Computed values

## diffusion of the pair of substitutional Cl and a vacancy on Si sites along the coincidence interface of tetragonal MoSi2(110) with Ti-terminated TiN(111), periodic interface cell with 4:9 surface cells, 0.1° between the lattices, TiN strain 0.9% × 0.6%
DFT (r2SCAN) results
remark: this method missed its lab check; an idealized interface
migration barrier along [-111]: 3.88 eV
in-plane migration barrier perpendicular to [-111]: 3.88 eV
lowest activation energy for migration along the boundary minus that in the bulk: 2.36 eV
migration barrier in the easiest direction minus the bulk's, plus the segregation energy: -0.13 eV

## RuTi [Pm-3m], Sb migration by the vacancy mechanism, on Ti's site, paired with a vacancy of Ti
RPBE on r2SCAN geometries results
remark: not checked against measurements; activation energies built on it missed their lab check
E_m (3D): 2.57 eV
E_saddle,max (solute hops) − E_min (solute–vacancy pair): 2.49 eV

## MoSi2 [I4/mmm, #139], V_Si
DFT (r2SCAN) results
remark: this method missed its lab check on diffusion in compounds
basal-plane migration energy: 0.57 eV
migration energy along the c axis: 1.28 eV

## HfB2 [P6/mmm], Co migration by the interstitial mechanism
HSE06 on r2SCAN geometries results
remark: not checked against measurements; a hybrid on so coarse a k-mesh is unreliable in a metal
E_m in the (001) plane: 1.86 eV

## Ni3Si [Pm-3m, #221], vacancy-assisted Mo migration, replacing nickel, with a nickel-site vacancy as its partner
RPBE on r2SCAN geometries results
remark: not checked against measurements; an upper bound; activation energies built on it missed their lab check
E_m (3D): 0.91 eV
E_saddle,max (solute hops) − E_min (solute–vacancy pair): 0.60 eV

## hafnon (HfSiO4), diffusion of interstitial Pt, path: the lowest for long-range travel along one line, charge +2
DFT-PBEsol results
remark: not checked against measurements
migration energy ΔE_m: 1.07 eV
activation volume for migration (positive when the barrier increases with pressure): 0.2 Å³
dE_m/dε for in-plane biaxial strain, (001) plane (ε > 0 in tension): -37 meV/%
strain derivative of the migration barrier for uniaxial stress along [100] (tensile strain positive): -18 meV/%

## zinc-blende GaP [F-43m], Zn migration by the vacancy mechanism, path: the lowest for long-range travel, on Ga's site, paired with a vacancy of Ga, charge -4
DFT-PBEsol results
remark: the pair may not be bound; not checked against measurements
migration energy ΔE_m: 1.81 eV

## diffusion of the pair of substitutional S and a vacancy on Al sites along the Σ11 (113)[1-10] symmetric tilt grain boundary in L12 Al3Sc
DFT (r2SCAN) results
remark: not checked against measurements; a lower path may exist
migration barrier along [1-10]: 1.39 eV
migration barrier along [33-2]: 1.62 eV
lowest activation energy for migration along the boundary minus that in the bulk: -0.01 eV
migration barrier in the easiest direction minus the bulk's, plus the segregation energy: -0.92 eV

## diffusion of the pair of substitutional Cu and a vacancy on Al sites along the Σ5 (310)[001] symmetric tilt grain boundary in CsCl-type IrAl
DFT-PBEsol results
remark: not checked against measurements
migration barrier along [001]: 1.37 eV
migration barrier along [1-30]: 4.58 eV
lowest activation energy for migration along the boundary minus that in the bulk: -1.18 eV
migration barrier in the easiest direction minus the bulk's, plus the segregation energy: -0.75 eV

## TaSi2 [P6222, #180], diffusion of interstitial Cd
RPBE on r2SCAN geometries results
remark: not checked against measurements
migration energy along [001]: 1.16 eV
E_m (3D): 1.22 eV
transition-state solution energy of Cd, highest saddle, vs. elemental bulk Cd: 7.26 eV

## fluorite CaF2, diffusion of interstitial Mg, path: the lowest for long-range travel, charge +2
DFT-PBEsol results
remark: not checked against measurements
migration energy ΔE_m: 2.06 eV

## Pd2Si [P-62m, #189], vacancy-assisted La migration, replacing palladium, with a palladium-site vacancy as its partner
RPBE on r2SCAN geometries results
remark: not checked against measurements; the whole cell distorts, so it may depend on the cell's size; activation energies built on it missed their lab check
E_m in the (001) plane: 1.30 eV
upper-bound activation energy for migration in three dimensions: 2.36 eV
E_saddle,max (solute hops) − E_min (solute–vacancy pair): 1.24 eV

## Mo3Si [Pm-3n, #223], vacancy-assisted vanadium migration, replacing molybdenum, with a molybdenum-site vacancy as its partner
optB86b-vdW on r2SCAN geometries results
remark: not checked against measurements; activation energies built on it missed their lab check
E_m (3D): 2.84 eV
E_saddle,max (solute hops) − E_min (solute–vacancy pair): 2.84 eV

## TaTiN2 [I41/amd, #141], diffusion of interstitial Zn, atomically ordered alloy
RPBE on r2SCAN geometries results
remark: not checked against measurements
migration energy along [100]: 0.62 eV
E_m (3D): 0.74 eV
transition-state solution energy of Zn, highest saddle, vs. elemental bulk Zn: 9.41 eV

## AlAs, migration of the Ge_Al–V_Al pair, path: the lowest for long-range travel, charge -2
DFT (r2SCAN) results
remark: not checked against measurements
migration energy ΔE_m: 2.10 eV
activation volume for migration (positive when the barrier increases with pressure): 0.7 Å³
strain derivative of the migration barrier for biaxial strain in the (001) plane (tensile positive), minimum over orientations: -49 meV/%
highest slope of migration energy vs. tensile biaxial strain in the (001) plane among hop orientations: 89 meV/%
lowest (signed) strain coefficient of the migration energy among orientations, under uniaxial tension along [110]: -36 meV/%
(∂E_m/∂ε)_max over orientations, uniaxial stress along [110], tension positive: 54 meV/%

## diffusion of the pair of substitutional B and a vacancy on Si sites along the coincidence interface of tetragonal WSi2(110) with Ti-terminated TiN(111), periodic interface cell with 4:9 surface cells, 0.2° between the lattices, TiN strain 1.2% × 0.4%
DFT-PBEsol results
remark: the same calculation in r2SCAN missed its lab check; an idealized interface
migration barrier along [-111]: 2.47 eV
in-plane migration barrier perpendicular to [-111]: 2.47 eV
lowest activation energy for migration along the boundary minus that in the bulk: 1.78 eV
migration barrier in the easiest direction minus the bulk's, plus the segregation energy: 0.62 eV

## diffusion of the interstitial F along the Σ9 (221)[1-10] symmetric tilt grain boundary in CsCl-type RuAl
RPBE results
remark: not checked against measurements
migration barrier along [1-10]: 2.08 eV
migration barrier along [11-4]: 2.10 eV
lowest activation energy for migration along the boundary minus that in the bulk: 1.98 eV
migration barrier in the easiest direction minus the bulk's, plus the segregation energy: -0.52 eV

## diffusion of the Ir vacancy along the coincidence interface of IrAl(110) with O-terminated α-quartz SiO2(0001), periodic interface cell with 10:6 surface cells, 0° between the lattices, SiO2 strain 1.4% × -0.6%
DFT (r2SCAN) results
remark: this method missed its lab check; an idealized interface
migration barrier along [001]: 3.66 eV
migration barrier along [1-10]: 3.00 eV
lowest activation energy for migration along the boundary minus that in the bulk: -1.78 eV
migration barrier in the easiest direction minus the bulk's, plus the segregation energy: -2.09 eV

## Si2N2O [Cmc21], Be migration by the interstitial mechanism, path: the lowest for long-range travel along one line, charge +2
DFT-PBEsol results
remark: not checked against measurements
migration energy ΔE_m: 0.90 eV

## NbSi2 [P6222], Ir migration by the vacancy mechanism, on Si's site, paired with a vacancy of Si
PBEsol on r2SCAN geometries results
remark: not checked against measurements; activation energies built on it missed their lab check
migration energy along [001]: 1.07 eV
upper-bound activation energy for migration in three dimensions: 1.28 eV
E_saddle,max (solute hops) − E_min (solute–vacancy pair): 1.07 eV

## Ta [Im-3m], Bi migration by the vacancy mechanism, on Ta's site, paired with a vacancy of Ta
PBEsol on r2SCAN geometries results
remark: not checked against measurements
E_m (3D): 1.12 eV
E_saddle,max (solute hops) − E_min (solute–vacancy pair): 0.42 eV
solute–vacancy binding energy (positive = attractive): 0.69 eV

## Al3Ni2 [P-3m1, #164], vacancy-assisted Sc migration, Sc substituting for Ni together with an Ni vacancy as the initial state, whose lowest-energy solute-vacancy complex places Sc on an Al site
optB86b-vdW on r2SCAN geometries results
remark: not checked against measurements; an upper bound; activation energies built on it missed their lab check
E_m in the (001) plane: 2.29 eV
upper-bound activation energy for migration in three dimensions: 2.39 eV
E_saddle,max (solute hops) − E_min (solute–vacancy pair): 1.53 eV

## Ta2C [P-3m1, #164], vacancy-assisted Sb migration, replacing tantalum, with a tantalum-site vacancy as its partner
PBEsol on r2SCAN geometries results
remark: not checked against measurements; activation energies built on it missed their lab check
E_m in the (001) plane: 4.99 eV
upper-bound activation energy for migration in three dimensions: 6.55 eV
E_saddle,max (solute hops) − E_min (solute–vacancy pair): 4.99 eV

## Zr [P63/mmc], Os migration by the vacancy mechanism, on Zr's site, paired with a vacancy of Zr
RPBE on r2SCAN geometries results
remark: not checked against measurements
E_m in the (001) plane: 1.00 eV
upper-bound activation energy for migration in three dimensions: 1.19 eV
E_saddle,max (solute hops) − E_min (solute–vacancy pair): 1.00 eV
solute–vacancy binding energy (positive = attractive): 0.27 eV